Simulation summary

Formula & Symmetry & System & Method & Remark & Result \\
\hline
Cu$_{4}$Ca$_{2}$SiGeS$_{8}$ & Amm2, #38 & - & DFT (r2SCAN) & - & calculated band gap 1.68 eV \\
Co4P6N12O & I-43m & - & PET-OMat-S (machine-learned potential) & not the ground state & bulk modulus 151 GPa \\
Ag$_{3}$PS$_{4}$ & P$\bar{4}$3m, #215 & - & DFT (PBEsol) & - & longitudinal speed of sound in a polycrystal 4.219 km/s; transverse speed of sound in a polycrystal 1.746 km/s; elastic Debye temperature 213.4 K \\
TaWSSe$_{3}$ & P$\bar{3}$m1, #164 & at 8 GPa & rVV10 & - & density of states within about 0.4 eV of the Fermi level 0.361 states/eV per atom; shear modulus (Hill average) 46.84 GPa; Young's modulus (Hill average) 121.5 GPa; elastic constant C11 209.8 GPa; elastic constant C12 71.78 GPa; elastic constant C13 45.54 GPa \\
Pd$_{12}$Sn$_{3}$Sb & Fmm2, #42 & - & DFT (PBEsol) & - & density 11.59 g/cm³; mean distance to the nearest neighbour 2.768 Å; lattice constant a 9.189 Å; lattice constant b 11.41 Å; lattice constant c 9.591 Å; mean distance from the Pd site to its 12 nearest neighbours 2.814 Å \\
AuCu$_{2}$Sn$_{4}$ & R$\bar{3}$m, #166 & - & PET-OMat-S (machine-learned potential) & - & lowest optical phonon at the zone centre (negative if imaginary) 45.02 cm⁻¹ \\
Ru$_{3}$CuGa$_{4}$ & R$\bar{3}$m, #166 & at 8 GPa & MACE-MPA-0 (machine-learned potential) & - & volume 13.3 Å³/atom \\
pseudowollastonite-type SrSiO$_{3}$ & - & -1.5% biaxial strain in the (010) plane, other dimensions held & PBE0 & - & calculated band gap 7.27 eV \\